First-principles data

| Compound | Case | Functional | Remark | Mean O-Zr ICOHP (added O bonded to 1 Zr) [eV] | Mean O-Zr bond order ICOBI (added O bonded to 1 Zr) |
|---|---|---|---|---|---|
| initially bare ZrN(100), after adsorbing 1.2 O per nm² | 0.84 nm² cell | r²SCAN+rVV10 | a rebuilt layer, which a real surface needn't reach; from a provisional projection | -11.36 | 1.92 |